ωB97M(2) with measured sublimation enthalpies run on reaction 1/2 [Cu(Me-amd)]2(g) + [Al(CH3)2Cl]2(g) → Cu(s) + Al(Me-amd)Cl2(g) + Al(CH3)3(g) + CH3(g), Me-amd: N,N'-dimethylacetamidinate (remark: the same calculation in ωB97M-V missed its lab check) finished: change in enthalpy on reaction, ΔH, at 298 K = 1.42 eV
ωB97M(2) with measured sublimation enthalpies run on the reaction Ni(dmap)2(g) + 2 AlH(CH3)2(g) → Ni(s) + 2 Al(dmap)(CH3)2(g) + H2(g), dmap: 1-dimethylamino-2-propoxide (remark: the same calculation in ωB97M-V missed its lab check) finished: change in enthalpy on reaction, ΔH, at 298 K = -4.35 eV
ωB97M-V with measured sublimation enthalpies run on the reaction W(CO)6(g) + 12 H2(g) → W(s) + 3 C2H4(g) + 6 H2O(g) (remark: this method missed its lab check) finished: change in enthalpy on reaction, ΔH, at 298 K = -4.59 eV